Simulation summary

With r²SCAN, we obtain for RhPd2Sb4 (space group C2/m) a computed electronic band gap of 0.00 eV.